{"compound": "CoRh6Ga", "space_group": "C2/m", "method": "r2SCAN", "Ga 4p orbital occupancy per atom": 2.2, "EF-referenced center of mass of the occupied Ga 4p partial DOS [eV]": -4.14}
{"compound": "FrFe(SeO4)2", "space_group": "R-3", "method": "r2SCAN+U", "Fe 3d orbital occupancy per atom": 5.6, "centre of gravity of the occupied Fe 3d states with respect to the top of the valence band [eV]": -5.53, "Se 4p orbital occupancy per atom": 1.4, "centre of gravity of the occupied Se 4p states with respect to the top of the valence band [eV]": -5.21, "O 2p orbital occupancy per atom": 4.9, "centre of gravity of the occupied O 2p states with respect to the top of the valence band [eV]": -2.14}